First-principles data

crystal & symmetry & system & method & remark & result \\
\hline
H transfer from adsorbed SiHCl$_{3}$ to the Ni/Si-terminated NiSi(010) surface (unit cell with b < a < c) to give SiCl$_{3}$* and H* & - & - & RPBE//rev-vdW-DF2 & the top lies below the separated reactants or products & transition-state level on the energy profile, with the gas-phase reactant as zero 0.12 eV \\
amorphous Ga-Zn-O with Ga:Zn = 1:2 & - & Zn atom (with a share of the trapped electrons; neighbours O at 1.93, 2.03 and 2.35 Å; nearest metal Zn at 2.45 Å; 1.66 Å from the defect) at an O vacancy holding one H (charge -1; as H on metal; the missing O was bonded to 1 Ga and 3 Zn; nearest metals Zn at 1.7 Å, Ga at 1.9 Å, Zn at 1.9 Å, Zn at 2.0 Å and Zn at 3.5 Å) & DFT-r2SCAN & a learned potential made the glass; it may ionize in a larger cell; metals trap two of the electrons, and in HSE06 such forms are almost never as stable as charge +1 & change in s-orbital occupation in the atomic sphere relative to the same atom in the defect-free structure 0.07 \\
α-cristobalite SiO2(101) with 4.9 single silanols per nm² & - & band of the O-H stretch of hydrogen-bonded OH bonded to Si (the higher in wavenumber of 2 such; one mode per cell) at the reacting site after the step O-SiMe3* + ZrCp(NMe2)3 → O-Zr(C5H5)(NMe2)2* + SiMe3(NMe2) (earlier: SiMe3(NMe2) binds at O-H and loses NMe2 as HNMe2), 1.6 nm² cell & rev-vdW-DF2 & the product may have lower forms & bond length averaged over the stretching bonds 0.991 Å \\
a 4-atom Zn cluster on Si(100)-(2×1), with one H on each dimer atom & - & lowest heaped or upright form & r2SCAN+rVV10 & - & min. d(Zn–Zn), intracluster 2.60 Å; min. distance to a surface hydrogen atom 2.62 Å; cluster charge by Bader (QTAIM) partitioning 0.32 e; cluster-projected net spin moment, Hirshfeld scheme 0.0 μB; metal–support adhesion energy of the whole cluster, with the free cluster held in its adsorbed shape (positive if bound) 1.24 eV \\
Ta diffusion along the (21-31) twin boundary in hcp Ru & - & - & DFT-PBEsol & the same calculation in r2SCAN missed its lab check & E$_{segr}$ vs the solute in its ground-state site in bulk Ru (<0 = bound) -0.64 eV \\
regular O atom near the interface of SiO2 on Si0.75Ge0.25(001) strained to Si & - & 0.2 Å into the Si0.75Ge0.25 from interface 2, total charge +1, reaction: H in a bond of the channel → H on the interface's O & r2SCAN + transition-state theory with a kT/h prefactor & one path at one site in one model; more than one step, with one saddle converged; not checked against measurements & log10 of the ZPE-corrected forward rate constant in s⁻¹ at 125 °C -6.2; log10 of the ZPE-corrected forward rate constant in s⁻¹ at 400 °C 1.8; log10 of the reverse-reaction rate per second with zero-point vibrational energy correction, 125 °C -3.9; log10 of the reverse-reaction rate per second with zero-point vibrational energy correction, 400 °C 3.2 \\
monoclinic zirconium oxide & - & F at an interstitial site neighboring a Ga substitutional on Zr, charge -1, spin 1/2, about C1 symmetry, nucleus: O with 1 O at 2.07 Å and 3 Zr at 2.22 to 2.27 Å, part of the defect and with the most spin & DD-PBE0 on HSE06 geometries & this charge is never the stable one & ¹⁷O isotropic hyperfine coupling constant -51.0 MHz; ¹⁷O dipolar hyperfine coupling T (A∥ = a$_{iso}$ + 2T) -98.1 MHz; oxygen-17 quadrupole coupling constant (QCC) -9.11 MHz; local spin population from Voronoi analysis 0.615 electrons \\
niobium diboride (NbB$_{2}$) & P6/mmm & Mg substitutional on Nb & PBEsol on r2SCAN geometries & not checked against measurements & dissolution energy of Mg with elemental bulk Mg and Nb as reference states 1.15 eV \\